Simulation summary

intermetallic MgCu5Cd4 (P4/mmm, #123)
functional: DFT-r2SCAN
E_form: 0.0 eV/atom